r²SCAN+rVV10 predicts that a free-standing (010) film of 6 cation layers cut from antipolar orthorhombic (Pbca) HfO2 (indexed on a 10.0 × 5.2 × 5.0 Å cell, at -3% biaxial strain, bare) (remark: not checked against measurements) has an in-plane polar displacement of cations relative to anions at the film centre (magnitude) of 0.113 Å and an absolute out-of-plane polar displacement of the cations with respect to the anions at mid-film of 0.000 Å.